Computed values

TaWTi (Amm2), on the lattice of TaWMo by HSE => computed E_gap 0.0 eV
hexagonal Al3CoPt2Ti3 (P-62m) by r²SCAN => volume 15 Å³ per atom
rock-salt magnesium selenide, -4.5% [111] uniaxial strain by DFT-LDA => computed minimum direct energy gap 2.326 eV; vs experiment: unstrained MgSe (zinc blende, F-43m): band gap = 4.05 eV (300 K)
monoclinic CaGeTeSe (P2/m) by LDA (VWN) => electron band mass 0.20 mₑ